Calculated properties

When thermal ALD of NiSi on Ni/Si-terminated NiSi(111) from NiCp2, then SiH2I2 (doses: 10 Pa for 2 s then 100 Pa for 10 s, with 5 s purges) is calculated with a mean-field microkinetic model on optB88-vdW//rev-vdW-DF2 (worse than guessing on published processes) (remark: this model missed its lab check; the model has no sink for the precursor's carbon, so any that stays limits growth; some by-products' volatility is assumed; no growth of NiSi, with solid SiC favoured; that may be false, as this functional puts deposition too far uphill), the net Ni growth per cycle (200 °C) is 0.0097 atoms/nm², the net Si growth per cycle (200 °C) is 0.0099 atoms/nm², the net Ni growth per cycle (300 °C) is 0.00 atoms/nm² and the net Si growth per cycle (300 °C) is 0.035 atoms/nm².
We ran a mean-field microkinetic model on rev-vdW-DF2 (worse than guessing on published processes) on thermal (plasma-free) ALD of Ni on Ni(111), NiCl2 + Si2H6 chemistry (doses: 10 Pa for 2 s then 100 Pa for 10 s, with 5 s purges) (remark: this model missed its lab check; growth may be false or begin too cold, as the functionals may put it too far downhill; some by-products' volatility is assumed; self-limited growth) and found that its net Ni growth per cycle (300 °C) is 24 atoms/nm² and its net Ni growth per cycle (400 °C) is 27 atoms/nm².